According to WC, InSbSe2 (space group C2/c) (remark: doubtful: it includes the strain energy of another functional's geometry) has a formation enthalpy of -0.25 eV atom⁻¹.
At the PBEsol level, Sc4Tl4Te7Se (space group R3m) shows a formation enthalpy of -0.93 eV atom⁻¹.
According to HSE06, Cr2Mo2C3 (space group No. 12) (remark: doubtful: it includes the strain energy of another functional's geometry) has a formation enthalpy of 0.30 eV atom⁻¹.
At the PET-OMat-S (machine-learned potential) level, TiCrAl6 (space group P4/mmm) shows a formation enthalpy of -0.27 eV atom⁻¹.